Formula, Symmetry, Case, Method, Remark, Result
gaseous ZnF, -, name: zinc monofluoride, binary-encounter-Bethe (BEB) theory on Hartree-Fock orbitals with an ωB97M-V threshold, not checked against measurements, total electron-impact ionization cross section at 10 eV 0.0519 Å²; total electron-impact ionization cross section at 12 eV 0.256 Å²; total electron-impact ionization cross section at 15 eV 0.533 Å²; total electron-impact ionization cross section at 20 eV 1.23 Å²; total electron-impact ionization cross section at 30 eV 2.30 Å²; total electron-impact ionization cross section at 50 eV 3.36 Å²
"sphalerite-type GaN with Ca and Ti occupying 8.33% and 8.33% of the cation sublattice, respectively", -, "zero stress, one Ga40Ca4Ti4N48 special quasirandom structure (SQS)", LDA, not checked against measurements, unit-cell dimension a 4.520 Å
amorphous Si3N4 with 4.3×10¹⁴ cm⁻² NH2 and 4.3×10¹⁴ cm⁻² NH, -, "reaction N-H* + HfI4 → N-HfI3* + HI at a full inhibitor layer of acetylacetone (enol) (bound by Hacac + NH2* → C5H7O2* + NH3; 3.4 per nm²), less one molecule per cell,, 10 Pa gas pressure, 1.16 nm² cell", transition-state theory on ωB97M-V//r2SCAN+rVV10, "not checked against measurements; from a constrained structure, not a true saddle; its edge-sharing tetrahedra may be unusually reactive; one patch of a glass that a learned potential made; the slab has a lower form; with estimated vibrations", "log10 of the net rate per site in s⁻¹ at 150 °C, ignoring competing reactions -22.1; log10 of the net rate per site in s⁻¹ at 250 °C, ignoring competing reactions -15.6; log10 of the net rate per site in s⁻¹ at 350 °C, ignoring competing reactions -12.0"
fluorinated (-111) surface of monoclinic HfO2 with 18.3 F atoms per nm², -, "ligand transfer F* + HCOOH → HCOO* + HF, which hands HCOO to a top Hf atom (originally bonded to 5 F and 3 O), 1.31 nm^2 surface supercell", HSE06-D3(BJ)//r2SCAN+rVV10, "not checked against measurements; the product has a lower form; the starting site has a lower form; the surface is metastable, as it has a lower form", reaction energy at infinite separation of both reactants and products 0.50 eV; E_des of the gaseous product 0.39 eV
wurtzite GaN doped with 25% La on the cation sites, -, "zero stress, one Ga36La12N48 special quasirandom structure (SQS)", LDA, not checked against measurements, "ε11^S (static, ⊥ c) 15.17; c-axis static dielectric constant, strain-clamped 17.95"
amorphous In-Ga-Zn oxide (In:Ga:Zn = 2:1:3), -, "Zn atom (bonded to 4 O; 3.91 Å from the defect) at an O vacancy holding one H (charge -1; as H on metal; the missing O was bonded to 1 In, 2 Ga and 1 Zn; nearest metals Ga at 1.3 Å, In at 1.7 Å, Zn at 2.7 Å, Ga at 3.1 Å and Zn at 3.3 Å)", r²SCAN, "such values missed their lab check; a learned potential made the glass; metals trap two of the electrons, and in HSE06 such forms are almost never as stable as charge +1", ⁶⁷Zn NMR quadrupolar coupling parameter C_Q 38.2 MHz; quadrupolar asymmetry parameter ηQ 0.73
gaseous ScCp2Me, -, -, PBE0-D3(BJ), -, molecular dipole 1.61 D; HOMO level -6.27 eV; theoretical E_gap (HOMO-LUMO) 4.90 eV; ZPVE 531.5 kJ/mol; S⦵(298 K) 454 J/(mol K); harmonic wavenumber of the strongest infrared band 807 cm-1
quartz (SiO2), P3221, "K interstitial defect, charge +1, atom: Si with 4 O at 1.59 to 1.64 Å, 3.0 Å from the defect", HSE06 ΔSCF on r2SCAN geometries, such values missed their lab check; the frozen core may make Si's shifts 10 to 20% too large, Si 2p BE shift vs. pristine crystal 1.15 eV